## a single Rh adatom at a B step (with a triangular microfacet), with Ge in every second site of its edge, of Rh(111)
r2SCAN+rVV10 results
remark: this method missed its lab check on barriers; the adatom is metastable, as it's lower once it enters or rearranges the surface; the slab's magnetism may be an artefact; the added element's arrangement is assumed
activation energy for adatom hopping on the upper terrace: 0.192 eV
activation energy for adatom hopping along the foot of the step: 0.735 eV
step-descent barrier by hopping, from the upper step edge: 0.537 eV
Ehrlich-Schwoebel (ES) barrier, hopping mechanism, as descent saddle minus terrace saddle: 0.246 eV
step-edge exchange barrier for downward transport, referenced to the adatom at the upper edge: 0.051 eV
saddle-point energy for step descent by exchange relative to the terrace-diffusion saddle point: -0.240 eV

## isolated Mn atom adsorbed at the B-type ledge of Cu(111) (triangular microfacet geometry)
r2SCAN+rVV10 results
remark: this method missed its lab check on barriers
activation energy for adatom hopping on the upper terrace: 0.028 eV
activation energy for adatom hopping along the foot of the step: 0.208 eV
step-descent barrier by hopping, from the upper step edge: 0.529 eV
Ehrlich-Schwoebel (ES) barrier, hopping mechanism, as descent saddle minus terrace saddle: 0.520 eV
step-edge exchange barrier for downward transport, referenced to the adatom at the upper edge: 0.202 eV
saddle-point energy for step descent by exchange relative to the terrace-diffusion saddle point: 0.193 eV

## single Ir adatom at an Ge-substituted B-type step of Ir(111), with every second edge atom replaced by Ge
GGA-PBEsol results
remark: the same calculation in r2SCAN+rVV10 missed its lab check on barriers; the adatom is metastable, as it's lower once it enters or rearranges the surface; the added element's arrangement is assumed
activation energy for adatom hopping on the upper terrace: 0.349 eV
activation energy for adatom hopping along the foot of the step: 0.988 eV
step-descent barrier by hopping, from the upper step edge: 0.731 eV
Ehrlich-Schwoebel (ES) barrier, hopping mechanism, as descent saddle minus terrace saddle: 0.016 eV
step-edge exchange barrier for downward transport, referenced to the adatom at the upper edge: 0.126 eV
saddle-point energy for step descent by exchange relative to the terrace-diffusion saddle point: -0.590 eV